formula  space group  case  method  remark  result
CuGeO₃  #14  at 600 K  r²SCAN  -  phonon frequency at which cumulative κ_lat reaches 50% of the total 81 cm-1; phonon frequency at which cumulative κ_lat reaches 90% of the total 235 cm-1
YAl2N3  Cmc21  -  r²SCAN  -  upper limit of the phonon spectrum 843 cm-1; ωLO,max at Γ 843 cm-1; mean vibrational frequency 450 cm-1; ΘD from the first moment of the phonon DOS 863 K; maximum phonon gap width Δω_max 0 cm-1; zero-point vibrational energy (ZPVE) 83.7 meV per atom
Ti₆Ga₂O  #225  -  r²SCAN  without LO-TO splitting  maximum zone-center phonon frequency (no LO-TO splitting) 497 cm-1
half-Heusler TiIrAs  #216  -  r²SCAN  -  Raman shift Δν̃ of the most intense peak 257 cm-1; area fraction of the most intense Raman line in per cent 65; scattering efficiency of the most intense Raman band 5200 ×10⁻⁹ per cm per sr; Raman efficiency (total) 7900 ×10⁻⁹ per cm per sr; average ion-clamped dielectric constant 16.93
L12 Ni₃Ge  -  at 600 K  r²SCAN  metallic, and in good metals electrons carry most of the heat; by r2SCAN, their part is 19 W/(m K) at 300 K; the lattice part leaves out scattering by electrons, so may be too high  lattice thermal conductivity κL 5.7 W m-1 K-1; isotopically pure lattice thermal conductivity 5.8 W m-1 K-1; κ_lat (grain size 100 nm) 5.0 W m-1 K-1; thermal diffusivity due to phonons 1.5 mm²/s; CV 3.68 MJ/(m³ K); heat-capacity-weighted anharmonic linewidth-to-frequency ratio in percent 3.4
Cd₃ZnTe₄  #215  -  r²SCAN  -  slope of the VB edge energy vs. temperature at T = 300 K in a fixed cell 0.15 meV/K; VBM ZPR (fixed lattice) 21 meV; VB edge energy shift ΔEv at 300 K excluding lattice expansion 55 meV
Mg3In2S6  R3  electrons  r2SCAN+SOC  -  absolute Seebeck coefficient S(T = 300 K) at doping level N = 1e+18 cm⁻³ -335 μV K⁻¹; absolute Seebeck coefficient S(T = 300 K) at doping level N = 1e+19 cm⁻³ -154 μV K⁻¹; absolute Seebeck coefficient S(T = 300 K) at doping level N = 1e+20 cm⁻³ -43 μV K⁻¹
LaPdAu4  P-6m2  -  PBEsol+SOC  -  temperature coefficient of resistance (TCR) at 300 K 0.34 % per K; 77 K resistivity 6.6 uOhm cm; 8 nm wire resistivity at 300 K along the best of three axes 29 uOhm cm; 300 K current-weighted mean free path of conduction electrons 6.4 nm; Drude scattering time τ at 300 K 11 fs; electronic part of the thermal conductivity at 300 K derived from the electrical resistivity via the W–F law 25 W m-1 K-1